Calculations on Sr(OH)2 in P63mc with r²SCAN+rVV10 yield a magnetic moment of 0.0 μB/atom.

Calculations on La2NiO3F2 in Cccm with r²SCAN+U yield a magnetic moment of 0.0 μB/atom.

With r2SCAN, we obtain for Sr5CaSn3 in Imm2 a formation energy of -0.7 eV/atom.

With r2SCAN, we obtain for ZrZnAl2 in I4/mmm a density of 5.23 g/cm³, an energy above competing phases of -17 meV/atom, a cohesive energy of 4.10 eV/atom and a states at Fermi level of 0.23 per eV per atom.

Calculations on Ca3IrN3 in Cmcm with PBE yield a formation energy of -0.7 eV/atom.

With r²SCAN+U, we obtain for RbTiF5 in R-3c a formation energy of -3.5 eV/atom.

With PBE, we obtain for V3Ir5 in Cmmm a shear modulus of 159.5 GPa and a Young's modulus of 405 GPa.

With PBE, we obtain for Sr2VI6 in R-3 a magnetic moment of 0.3 μB/atom.

With r²SCAN+U, we obtain for NiFe2O4 in C2 a largest atomic moment of 3.96 μB, a magnetisation of 0.25 T and a lead of parallel spins over the best other order of -114 meV per magnetic atom. Experiment gives NiFe2O4 (inverse spinel, Fd-3m) an ordered moment of 4.73 μB (for Fe, octahedral B site, neutron diffraction). Experiment gives NiFe2O4 (spinel, Fd-3m) a saturation magnetisation of 0.339 T (290 K).

Calculations on V2TeI2 in P63/mmc with r2SCAN yield a calculated least direct gap of 1.84 eV.

With r²SCAN+U, we obtain for LiMnFeF6 in R3 a formation energy of -2.9 eV/atom.

With r2SCAN, we obtain for HfNbIr4B4 in P1 a volume of 12 Å³/atom.

With r²SCAN+rVV10, we obtain for (H3O)UO2(PO4) in Pc a density of 4.14 g/cm³, an energy above competing phases of -19 meV/atom and a cohesive energy of 5.24 eV/atom.

With r2SCAN, we obtain for Ba2PmBiO6 in C2/m (remark: 4f moments left out) a magnetic moment of 0.0 μB/atom.

Calculations on Zr3TiRh2 in Fmm2 with r2SCAN yield a calculated band gap of 0.0 eV.

Calculations on Ni4GeSi in Pmc21 with r2SCAN yield a magnetic moment of 0.0 μB/atom.